aluminium nitride (AlN), nearest-neighbor Ge_Al–O_N pair, q = 0, point group Cs
functional: PBEsol at r2SCAN's lattice
average distance between the defect O atom and 3 neighboring Al atoms: 1.808 Å

aluminium arsenide (AlAs), nearest-neighbor O_As–V_Al pair, C3v-symmetric defect, net charge 0
functional: HSE06 at r2SCAN's lattice
remark: the ground state's spin is unsure
mean O–Al distance over 3 neighbors of the defect O atom in a 64-site cell with one k-point: 1.919 Å